scalar-relativistic r2SCAN gives an isolated pair of neutral C and Sc atoms (lowest electronic state found) a HOMO eigenvalue at an interatomic distance of 0.1 Å of -3.29 eV, a HOMO eigenvalue at an interatomic distance of 0.125 Å of -2.54 eV, a HOMO eigenvalue at an interatomic distance of 0.15 Å of -3.42 eV, a HOMO eigenvalue at an interatomic distance of 0.2 Å of -2.12 eV, a HOMO eigenvalue at an interatomic distance of 0.25 Å of -4.36 eV and a HOMO eigenvalue at an interatomic distance of 0.3 Å of -4.32 eV.
HSE06 on r2SCAN geometries predicts that an In atom (bonded to 4 O at 2.01 to 2.15 Å) in amorphous In-Ga-Zn oxide (In:Ga:Zn = 2:2:1) (defect-free, quenched sample 1) (remark: such values missed their lab check, which had only other elements; a learned potential made the glass) has a QCC C_Q for In-115 of -301 MHz.
r2SCAN meta-GGA predicts that an O atom (bonded to 2 In and 2 Zn; 3.92 Å from the defect) at an O vacancy holding one H (charge -1; as H on metal; the missing O was bonded to 2 Ga and 1 Zn; nearest metals In at 1.8 Å, Zn at 2.1 Å, Ga at 2.7 Å, In at 3.0 Å and Ga at 3.1 Å) in amorphous In-Ga-Zn oxide (In:Ga:Zn = 1:1:2) (remark: such values missed their lab check; a learned potential made the glass; it may ionize in a larger cell; metals trap two of the electrons, and in HSE06 such forms are almost never as stable as charge +1) has an oxygen-17 quadrupolar coupling C_Q of 1.03 MHz and an EFG asymmetry parameter η of 0.51.
r2SCAN meta-GGA predicts that a Zn atom (bonded to 4 O; 2.60 Å from the defect) at interstitial H (charge +1; as a hydroxyl; nearest metals In at 2.6 Å, Zn at 2.6 Å, In at 2.7 Å, In at 2.8 Å and Ga at 3.2 Å) in In-Ga-Zn oxide (amorphous, 4:1:1 metal atomic ratio) (remark: such values missed their lab check; a learned potential made the glass) has a ⁶⁷Zn C_Q of 25.2 MHz and an EFG asymmetry parameter η of 0.65.
B2GP-PLYP-D3(BJ)//ωB97X-D3(BJ) gives the F⁻ + CF3CFCFO⁺ ion-pair channel of gas-phase C2F5COF under electron impact (parent molecule: pentafluoropropionyl fluoride) (remark: not checked against measurements) a reaction threshold energy from thermochemistry at 0 K of 11.41 eV.
r2SCAN+rVV10 predicts that one Cr atom on free-standing monolayer 1H-MoSe2 with a vacancy of one Mo and all its six Se neighbours (at its deepest site) (remark: a lower state that displaces an atom of the sheet isn't counted) has a distance from the sheet's mid-plane of 0.00 Å, a QTAIM charge of Cr of 0.56 e, a Hirshfeld magnetic moment of Cr of 4.08 Bohr magnetons, a total magnetic moment of 0 Bohr magnetons and a shortest chromium–molybdenum distance of 3.06 Å.
B2GP-PLYP-D3(BJ)//ωB97X-D3(BJ) predicts that the gas-phase ion-pair formation e⁻ + B(allyl)Me2 → BMe2⁺ + allyl⁻ + e⁻ (remark: not checked against measurements) has a reaction threshold energy from thermochemistry at 0 K of 9.20 eV.
B3LYP-D4/C-PCM with 12 explicit outer waters gives the aqueous [Ru(C3H4N2)(H2O)5]³⁺ ion (octahedral, doublet, ligand bound by 1 ring N, protonated at ring N; ligand, in any protonation state: pyrazole) a mean Ru–N_ring bond distance of 2.011 Å, a d_avg(Ru–OH₂) of 2.069 Å, a number of hydrogen bonds accepted from the solute by outer-shell water molecules of 10 and a number of hydrogen bonds donated to the solute by outer-shell water molecules of 0.00.
r2SCAN meta-GGA gives N on Si's site near the interface of pseudomorphic Si0.75Ge0.25 on Si(001) (3.7 angstroms inside the silicon from interface 1) (remark: one site in one model; the same calculation in HSE06 missed its lab check) a Fermi level position above the Si0.75Ge0.25 VBM where the stable charge state changes between 0 and -1 of 0.40 eV.
r2SCAN ΔSCF predicts that an In atom (neighbours O at 2.10, 2.13, 2.21, 2.21, 2.23 and 2.36 Å; nearest metal Zn at 2.98 Å) in In-Ga-Zn oxide (amorphous, 4:2:3 metal atomic ratio) (sample 4, generated by quenching, no defect introduced) (remark: not checked against measurements; a learned potential made the glass) has an In 3d core-level binding energy shift relative to the In average in the defect-free film of 0.01 eV.
HSE06 on r2SCAN geometries gives an In atom (bonded to 6 O; 2.60 Å from the defect) at interstitial H (charge +1; as a hydroxyl; nearest metals Zn at 2.3 Å, Zn at 2.3 Å, In at 2.6 Å, Ga at 2.8 Å and In at 3.0 Å) in In-Ga-Zn oxide (amorphous, 2:1:1 metal atomic ratio) (remark: such values missed their lab check, which had only other elements; a learned potential made the glass) a QCC C_Q for In-115 of -223 MHz.
HSE06 on r2SCAN geometries gives a Ga atom (bonded to 5 O; to 6 O without the defect; 2.21 Å from the defect) at an O vacancy holding two H (charge +2; as one H on metal and a hydroxyl; the missing O was bonded to 4 Ga; nearest metals Ga at 1.8 Å, Ga at 2.0 Å, Ga at 2.2 Å, Ga at 2.2 Å and Ga at 3.3 Å) in amorphous ternary oxide containing indium and gallium in a mole ratio of 1 to 2 (remark: such values missed their lab check; a learned potential made the glass) a C_Q(⁷¹Ga) of 20.0 MHz.
r2SCAN + T-matrix and Boltzmann transport predicts that a substitutional O impurity (O(Ge)) in α-Ge (q = -1, S = 1/2, O displaced into an interstitial-vacancy-like configuration, defect density 1e20 cm⁻³, without electron-phonon scattering) (remark: this method missed its lab check on dopants that give free carriers; leaves out scattering by the defect's spin or reorientation; rough, as an atom is too loosely held to be harmonic) has a mean phonon-defect scattering rate τ⁻¹ at a frequency of 0.5 THz of 0.37 ns⁻¹, a mean phonon-defect scattering rate τ⁻¹ at a frequency of 1 THz of 95 ns⁻¹, a mean phonon-defect scattering rate τ⁻¹ at a frequency of 1.5 THz of 70 ns⁻¹, a mean phonon-defect scattering rate τ⁻¹ at a frequency of 2 THz of 100 ns⁻¹, a mean phonon-defect scattering rate τ⁻¹ at a frequency of 3 THz of 100 ns⁻¹ and a mean phonon-defect scattering rate τ⁻¹ at a frequency of 4 THz of 42 ns⁻¹.
r2SCAN meta-GGA gives PtSn4-type IrSn4 (cell edges c, a, b in order of increasing length) a cell parameter a of 6.343 Å, a b of 11.559 Å and a unit-cell parameter c of 6.330 Å.
r2SCAN+rVV10 on rev-vdW-DF2 geometries gives an ordered monolayer of the amine C8H19N (R-NH2 → RNH2*, R = octyl) on bare Mo(110) surface (molecules packed at 4.09 per nm², 2 to a cell) (remark: this kind of calculation missed its lab check; such changes were mostly too negative) a work function change upon coating of -2.55 eV.
scalar-relativistic r2SCAN gives a neutral P atom interacting with a neutral Zn atom in vacuum (for the lowest-energy unrestricted determinant found) a ⟨S²⟩ value at R = 1.8 Å of 0.76, a ⟨S²⟩ value at R = 2 Å of 0.76 and a ⟨S²⟩ value at R = 2.2 Å of 3.76.
LAK predicts that H interstitial in a TiN(111)/amorphous HfO2/TiN(111) stack containing 5.2 additional O per nm² (0.9 Å from the outermost atomic plane of the electrode at interface 1, 8.6×10¹³ cm⁻²) (remark: one site in one model) has a ΔN_Bader of the electrode due to the defect (positive for electrons gained) of -0.31 and a QTAIM atomic charge of H of -0.70 e.
r2SCAN+rVV10 predicts that HfCl4 on hydroxylated monoclinic HfO2(001) with 7.6 bridging OH per nm² (intact molecule, surface coverage 0.95 nm^-2) (remark: not checked against measurements; partly dissociated, with a bond stretched by over 18%) has an E_ad (negative values indicate attraction to the surface) of -2.85 eV.
r2SCAN-D4//PBE0-D3(BJ) predicts that the gas-phase reaction ZnI2 + H2S → ZnI(SH) + HI (remark: not checked against measurements; the saddle lies below the separated products; the barrier from the reactants' complex may be much higher) has a ΔH^‡ at 298 K for one step, referenced to isolated reactants of 36.4 kJ mol⁻¹.
r2SCAN on r2SCAN+rVV10 geometries predicts that the adsorbed product of the step O-H* + O-AlMe2* → (O)2AlMe* + CH4 (earlier: AlMe3 monomer binds at O-H and loses Me as CH4) on hydroxyl-covered (0001) face of alpha-Al2O3 bearing 15.3 bridged OH groups per square nanometre (adsorbate coverage of 0.73 per nm²) (remark: the product may have lower forms) has a vacuum-level shift upon adsorption (vs. the adsorbate-free surface) of 0.38 eV.
ωB97X-D3(BJ) predicts that gaseous ZrOCl⁺ (singlet, cation of: chlorooxozirconium) has an ω_1 (harmonic, 3 modes in ascending order) of 204 cm-1, an ω_2 (harmonic, 3 modes in ascending order) of 468 cm-1 and an ω_3 (harmonic, 3 modes in ascending order) of 1078 cm-1.
optB88-vdW//rev-vdW-DF2 gives the reaction ScCp2* → Sc(cyclo[CCHCHCHCH])(Cp)* + H* on Al/Sc-terminated Al3Sc(111) (remark: the same calculation in rev-vdW-DF2 missed its lab check) an energy barrier for the surface reaction from the adsorbed initial state of 0.87 eV.
transition-state theory on HSE06-D3(BJ)//r2SCAN+rVV10 predicts that trichloro(propyl)silane adsorbed on methylated amorphous SiO2 (a model of SiOCH), with 2.8 Si-CH3 and 1.4 OH per nm² (1.45 nm² cell, gas at 10 Pa) (remark: not checked against measurements; one patch of a glass that a learned potential made; the slab may have a lower form) has a log10 of the equilibrium fractional coverage of the molecular (non-dissociated) precursor state at 250 °C, ignoring its reactions of -6.5.
r2SCAN+rVV10 predicts that the etch step H(g) → H (on the site's own Si), with the surface's Si-Si (the named bond) parted (the first reaction of H• near the Si-Si back bond of (*Si)2SiCl2; once the site has reacted with 1 Cl2) on Si(111):Cl with one Cl per top Si (1.15 nm² surface cell) (remark: not checked against measurements; an adsorbed atom starts beneath the surface; includes the strain of a crowded layer; its electronic state is in doubt; the path was followed in a higher electronic state) has an E(product) − E(separated reactants) of -2.51 eV.
r2SCAN meta-GGA gives N at the O position (N(O)) in InGaZnO4 (P2/m) (Ga and Zn ordered in rows, charge -1, Cs symmetry, local vibrational mode: the 2nd highest of 2) (remark: its lab check passed, but had no case like this; may lie within the host's longitudinal optical band) a harmonic wavenumber ν̃ of 709 cm-1.
r2SCAN+rVV10 gives the reaction [C4H10O3P]H* + HfCl4 → [C4H10O3P]HfCl3* + HCl at a full inhibitor layer of butylphosphonic acid (bound by BuPO3H2 → PC4H10O3* + ½ H2; 5.7 per nm²) on clean Ru(0001) surface (1.57 nm² supercell) (remark: not checked against measurements; a chelated product may be lower; the reference layer relaxed to a lower form; the separated products may be too high) a reaction energy from the separated reactants to the separated products of 1.76 eV.
optB88-vdW on rev-vdW-DF2 geometries predicts that an ordered monolayer of the phosphonic acid C11H25O4P (R-PO(OH)2 → RPO3H* + H*, R = 11-hydroxyundecyl, H* on a surface anion) on bare anatase TiO2(101) (5.17 molecules per nm², 2 per cell) (remark: this kind of calculation missed its lab check; such changes were mostly too negative; protons moved, so the layer isn't quite the equation's product) has a coating-induced vacuum level shift without band bending of -0.80 eV.
RPBE ΔSCF on r2SCAN+rVV10 geometries gives a C atom (in CH3; bonded to 3 H, and to Si of the surface) of reacted AlMe3 (split into C2H6Al (on Ni and Si) and CH3 (on Si)) on clean NiSi(010) (Pnma setting, b the shortest axis) (adsorbate coverage of 0.89 per nm²) (remark: its lab check passed, but had no case like this; the thin slab distorts; the surface is metastable, as it has a lower form; other products may be lower) a C 1s core-electron binding energy (CEBE) from E_F on a scale anchored to one measured line of 283.59 eV.
optB88-vdW//rev-vdW-DF2 gives the reaction CH3N(C)CH3* → CH3N(C)CH2* + H* on Co(0001) (remark: not checked against measurements) a reaction energy with each species adsorbed separately of 0.55 eV.
HISS gives a Si dangling bond (backed by two O and one Si) near the interface of SiO2 on Si0.75Ge0.25(110) strained to Si (1.4 Å into the amorphous SiO2 from interface 1, total charge +1, reaction: Si-H + H on an anion → bare Si + H2) (remark: one path at one site in one model; the same calculation in HSE06 missed its lab check) a ΔE‡ (forward) of 0.56 eV, an activation energy of the reverse reaction of 0.41 eV and a ΔE_rxn of 0.15 eV.
HSE06 hybrid DFT predicts that H on O's site in tetragonal BaTiO3 (P4mm) (on the 1b site with 2 Ti neighbours at a mean 2.05 Å) (remark: the perfect host is probably unstable at 0 K; this method missed its lab check on levels) has a photoluminescence linewidth at room temperature for recombination of a valence-band hole with the defect in charge state 0 of 0.71 eV.
dielectric-dependent range-separated hybrid r2SCAN gives Te on W's site in free-standing monolayer 2H-WTe2 (remark: the defect holds the carrier little better than the perfect sheet does; such values missed their lab check) a (−2/−1) thermodynamic transition level above the valence band edge of 1.79 eV, a (−2/−1) thermodynamic transition level below the conduction band edge of 0.11 eV and a position of the -1/-2 defect transition level relative to E_vac of -3.41 eV.